Computed values

r2SCAN meta-GGA run on B11 TiAg in P4/nmm, at 300 K (remark: metallic, and in good metals electrons carry most of the heat; the lattice part leaves out scattering by electrons, so may be too high) finished: electronic thermal conductivity by Wiedemann Franz at 300 K = 71 W/(m K), lattice thermal conductivity = 8.3 W/(m K), isotopically pure lattice thermal conductivity = 8.6 W/(m K), lattice thermal conductivity in 100 nm grains = 7.1 W/(m K), lattice thermal diffusivity = 3.7 mm²/s, isochoric heat capacity = 2.28 MJ/(m³ K), heat capacity weighted anharmonic linewidth percent of frequency = 1.2
r2SCAN+rVV10 run on Nb1 Se3 in P21/m, at 300 K (remark: metallic, and in good metals electrons carry most of the heat; the lattice part leaves out scattering by electrons, so may be too high) finished: electronic thermal conductivity by Wiedemann Franz at 300 K (PBEsol) = 2.9 W/(m K), lattice thermal conductivity = 4.1 W/(m K), isotopically pure lattice thermal conductivity = 4.1 W/(m K), lattice thermal conductivity in 100 nm grains = 2.5 W/(m K), lattice thermal diffusivity = 2.3 mm²/s, isochoric heat capacity = 1.79 MJ/(m³ K), heat capacity weighted anharmonic linewidth percent of frequency = 1.2
r2SCAN meta-GGA run on B2 Nb3 in P4/mbm, at 300 K (remark: metallic, and in good metals electrons carry most of the heat; the lattice part leaves out scattering by electrons, so may be too high) finished: electronic thermal conductivity by Wiedemann Franz at 300 K = 83 W/(m K), lattice thermal conductivity (a) = 140 W/(m K), lattice thermal conductivity (b) = 140 W/(m K), lattice thermal conductivity (c) = 160 W/(m K) [measured: thermal conductivity 12 W/(m K) (300 K)]
r2SCAN meta-GGA run on N1 Zn3 Zr3 in Fd-3m, at 300 K (remark: metallic, and in good metals electrons carry most of the heat; the lattice part leaves out scattering by electrons, so may be too high) finished: electronic thermal conductivity by Wiedemann Franz at 300 K = 5.9 W/(m K), lattice thermal conductivity = 6.0 W/(m K), isotopically pure lattice thermal conductivity = 6.5 W/(m K), lattice thermal conductivity in 100 nm grains = 4.1 W/(m K), lattice thermal diffusivity = 2.5 mm²/s, isochoric heat capacity = 2.39 MJ/(m³ K), heat capacity weighted anharmonic linewidth percent of frequency = 0.47
r2SCAN meta-GGA run on B2 Fe5 Si1 in I4/mcm, at 300 K (remark: metallic, and in good metals electrons carry most of the heat; the lattice part leaves out scattering by electrons, so may be too high) finished: electronic thermal conductivity by Wiedemann Franz at 300 K (PBEsol) = 11 W/(m K), lattice thermal conductivity = 16 W/(m K), isotopically pure lattice thermal conductivity = 16 W/(m K), lattice thermal conductivity in 100 nm grains = 9.8 W/(m K), lattice thermal diffusivity = 4.6 mm²/s, isochoric heat capacity = 3.40 MJ/(m³ K), heat capacity weighted anharmonic linewidth percent of frequency = 0.57
r2SCAN meta-GGA run on Hf5 Te4 in I4/m, at 300 K (remark: metallic, and in good metals electrons carry most of the heat; the lattice part leaves out scattering by electrons, so may be too high) finished: electronic thermal conductivity by Wiedemann Franz at 300 K (PBEsol) = 12 W/(m K), lattice thermal conductivity within one 100 nm grain (a) = 1.9 W/(m K), lattice thermal conductivity within one 100 nm grain (b) = 1.9 W/(m K), lattice thermal conductivity within one 100 nm grain (c) = 3.4 W/(m K)
r2SCAN+U run on delafossite CoPtO2, at 300 K (remark: metallic, and in good metals electrons carry most of the heat; the lattice part leaves out scattering by electrons, so may be too high) finished: electronic thermal conductivity by Wiedemann Franz at 300 K (r2SCAN) = 190 W/(m K), lattice thermal conductivity (a) = 130 W/(m K), lattice thermal conductivity (b) = 130 W/(m K), lattice thermal conductivity (c) = 140 W/(m K)
r2SCAN meta-GGA run on Ru3 W1 in P-6m2, at 300 K (remark: metallic, and in good metals electrons carry most of the heat; the lattice part leaves out scattering by electrons, so may be too high) finished: electronic thermal conductivity by Wiedemann Franz at 300 K = 40 W/(m K), lattice thermal conductivity (a) = 22 W/(m K), lattice thermal conductivity (b) = 22 W/(m K), lattice thermal conductivity (c) = 9.8 W/(m K)
r2SCAN meta-GGA run on ω-Zr in P6/mmm, at 300 K (remark: metallic, and in good metals electrons carry most of the heat; the lattice part leaves out scattering by electrons, so may be too high) finished: electronic thermal conductivity by Wiedemann Franz at 300 K = 18 W/(m K), lattice thermal conductivity (a) = 8.2 W/(m K), lattice thermal conductivity (b) = 8.2 W/(m K), lattice thermal conductivity (c) = 18 W/(m K) [measured: Zr (P63/mmc): thermal conductivity 22 W/(m K) (273 K); Zr (alpha, hcp, P63/mmc): thermal conductivity 21.1 W/(m K)]
r2SCAN meta-GGA run on NiAs-type CuSn, at 300 K (remark: metallic, and in good metals electrons carry most of the heat; the lattice part leaves out scattering by electrons, so may be too high) finished: electronic thermal conductivity by Wiedemann Franz at 300 K = 120 W/(m K), lattice thermal conductivity (a) = 4.2 W/(m K), lattice thermal conductivity (b) = 4.2 W/(m K), lattice thermal conductivity (c) = 5.0 W/(m K)
r2SCAN meta-GGA run on B4 Ta3 in Immm, at 300 K (remark: metallic, and in good metals electrons carry most of the heat; the lattice part leaves out scattering by electrons, so may be too high) finished: electronic thermal conductivity by Wiedemann Franz at 300 K = 76 W/(m K), lattice thermal conductivity (a) = 71 W/(m K), lattice thermal conductivity (b) = 56 W/(m K), lattice thermal conductivity (c) = 45 W/(m K)
r2SCAN meta-GGA run on A15 V3Co, at 300 K (remark: metallic, and in good metals electrons carry most of the heat; the lattice part leaves out scattering by electrons, so may be too high) finished: electronic thermal conductivity by Wiedemann Franz at 300 K = 31 W/(m K), lattice thermal conductivity = 87 W/(m K), isotopically pure lattice thermal conductivity = 87 W/(m K), lattice thermal conductivity in 100 nm grains = 45 W/(m K), lattice thermal diffusivity = 29 mm²/s, isochoric heat capacity = 3.03 MJ/(m³ K), heat capacity weighted anharmonic linewidth percent of frequency = 0.11
r2SCAN meta-GGA run on Hf2 Si1 in I4/mcm, at 300 K (remark: metallic, and in good metals electrons carry most of the heat; the lattice part leaves out scattering by electrons, so may be too high) finished: electronic thermal conductivity by Wiedemann Franz at 300 K = 32 W/(m K), lattice thermal conductivity = 48 W/(m K), isotopically pure lattice thermal conductivity = 57 W/(m K), lattice thermal conductivity in 100 nm grains = 17 W/(m K), lattice thermal diffusivity = 23 mm²/s, isochoric heat capacity = 2.06 MJ/(m³ K), heat capacity weighted anharmonic linewidth percent of frequency = 0.15
r2SCAN meta-GGA run on Ge2 Zr1 in Cmcm, at 300 K (remark: metallic, and in good metals electrons carry most of the heat; the lattice part leaves out scattering by electrons, so may be too high) finished: electronic thermal conductivity by Wiedemann Franz at 300 K = 27 W/(m K), lattice thermal conductivity = 14 W/(m K), isotopically pure lattice thermal conductivity = 16 W/(m K), lattice thermal conductivity in 100 nm grains = 10 W/(m K), lattice thermal diffusivity = 6.6 mm²/s, isochoric heat capacity = 2.14 MJ/(m³ K), heat capacity weighted anharmonic linewidth percent of frequency = 0.58
r2SCAN meta-GGA run on tetragonal MoGe2, at 300 K (remark: metallic, and in good metals electrons carry most of the heat; the lattice part leaves out scattering by electrons, so may be too high) finished: electronic thermal conductivity by Wiedemann Franz at 300 K = 27 W/(m K), lattice thermal conductivity (a) = 23 W/(m K), lattice thermal conductivity (b) = 23 W/(m K), lattice thermal conductivity (c) = 18 W/(m K)
r2SCAN meta-GGA run on Co2Si-type Pd2Sn, at 300 K (remark: metallic, and in good metals electrons carry most of the heat; the lattice part leaves out scattering by electrons, so may be too high) finished: electronic thermal conductivity by Wiedemann Franz at 300 K = 38 W/(m K), lattice thermal conductivity within one 100 nm grain (a) = 0.76 W/(m K), lattice thermal conductivity within one 100 nm grain (b) = 0.97 W/(m K), lattice thermal conductivity within one 100 nm grain (c) = 1.0 W/(m K)